We ran r2SCAN meta-GGA on SnCu3 (space group P6_3/mmc) and found that its crystallographic density Dx is 9.15 g cm⁻³, its decomposition energy (negative if stable) is 26 meV atom⁻¹, its cohesive energy (E_coh) is 3.71 eV per atom and its D(EF) is 0.24 per eV per atom. Measurements on SnCu3 (phase not stated) find a density of 8.9 g/cm³ (298 K).
We ran r2SCAN+rVV10 with HSE06 band edges on the I-43d Th3P4 (110)/P6_3/mmc MoSe2 (0001) heterointerface and found that its band offset VBM(Th3P4) − VBM(MoSe2) is 0.285 eV and its band offset CBM(Th3P4) − CBM(MoSe2) is -0.570 eV.
We ran r2SCAN meta-GGA on Ti8ON3 (space group Immm) and found that its first-step copper uptake by weight of starting material is 9.6 %.
We ran r2SCAN+rVV10 with HSE06 band edges on the Pmc2_1 ScAlN2 (110) [wurtzite (10-10)]/P4/nmm LaSF (001) heterointerface and found that its band offset VBM(ScAlN2) − VBM(LaSF) is 0.342 eV and its band offset CBM(ScAlN2) − CBM(LaSF) is 2.20 eV.
We ran r2SCAN+rVV10 on P6_3/mmc Mg (10-10) on P6_3mc GaN (10-10) and found that its shortest distance across the interface is 2.01 angstrom and its dipole potential step across the interface is -1.22 eV.
We ran r2SCAN+rVV10 on Pcca BiGaO3 (001) on P4/nmm SnO (001) and found that its separation work is 0.509 J m-2, its shortest distance across the interface is 2.67 angstrom and its dipole potential step across the interface is 0.279 eV.
We ran HSE06+SOC on an InAlP (In content 87.5%)/In0.8125Al0.0625Ga0.125As heterostructure, strained to InP (001) and found that its band offset CBM(In0.8125Al0.0625Ga0.125As) − CBM(In0.875Al0.125P) is -0.532 eV, its band offset VBM(In0.875Al0.125P) − VBM(In0.8125Al0.0625Ga0.125As) is -0.519 eV, its calculated bandgap of In0.875Al0.125P is 1.57 eV and its calculated bandgap of In0.8125Al0.0625Ga0.125As is 0.522 eV.
When the P-4m2 AlInP2 (112) [zincblende (110)]/P-4m2 CdZnTe2 (100) [zincblende (110)] heterointerface is calculated with r2SCAN+rVV10 with HSE06 band edges, the band offset VBM(AlInP2) − VBM(CdZnTe2) is -0.257 eV and the band offset CBM(AlInP2) − CBM(CdZnTe2) is 0.401 eV.
When TaTiSi (space group Fmmm) is calculated with r2SCAN meta-GGA, the bulk elastic modulus is 189 GPa.
We ran HSE06+SOC on an In0.25Al0.25Ga0.5As/Zn0.125Mg0.875S0.0625Se0.9375 heterostructure, strained to In0.25Ga0.75As (110) and found that its band offset VBM(In0.25Al0.25Ga0.5As) − VBM(Zn0.125Mg0.875S0.0625Se0.9375) is 1.65 eV, its calculated bandgap of In0.25Al0.25Ga0.5As is 1.31 eV and its calculated bandgap of Zn0.125Mg0.875S0.0625Se0.9375 is 3.32 eV.
We ran a dielectric-dependent hybrid+SOC on β-Ga2O3/β-Al1.25In0.5Ga0.25O3 on β-Ga2O3(−201) (remark: this method failed a lab check: barrier for holes) and found that its band offset VBM(β-Ga2O3) − VBM(β-Al1.25In0.5Ga0.25O3) is -0.0884 eV.
We ran HSE06 hybrid DFT on Ga2SrAs2O7 (space group Pnma) (carriers: electrons) and found that its effective mass m* of electrons along the axis of smallest mass from the HSE06 hybrid functional is 0.69 m_e, its me* (HSE06, heaviest direction) is 4.12 m_e, its assured m*_DOS,e (HSE06) is 2.47 m_e, its electron Fermi-surface complexity factor calculated with the HSE06 hybrid functional is 2.6, its assured Fermi surface complexity factor for electrons from HSE06 is 2.6 and its smallest HSE06 direct gap between the first and second conduction bands near the band edge is 0.00 eV.